1. α-quartz SiO2 [P3221], Cd on Si's site, charge +2, spin 2, about C2 symmetry, nucleus: Cd with 4 O at 2.12 to 2.13 Å, part of the defect, 2.12 Å from the atom with the most spin: PBEsol on HSE06 geometries (remark: a lower, rearranged state exists; the ground state is unsure; the isotropic part lacks core polarization) Fermi contact coupling constant of ¹¹¹Cd 121 MHz, anisotropic ¹¹¹Cd hyperfine coupling constant b (A∥ = a + 2b) 4.94 MHz
2. wurtzite gallium(III) nitride [P6_3mc], cadmium–calcium defect pair (Cd_Ga–Ca_Ga), charge -1, spin 1/2, about Cs symmetry, nucleus: Cd with 4 N at 2.15 to 2.18 Å, part of the defect, 2.18 Å from the atom with the most spin: r²SCAN on HSE06 geometries (remark: the isotropic part lacks core polarization) Fermi contact coupling constant of ¹¹¹Cd 191 MHz, anisotropic ¹¹¹Cd hyperfine coupling constant b (A∥ = a + 2b) -11.4 MHz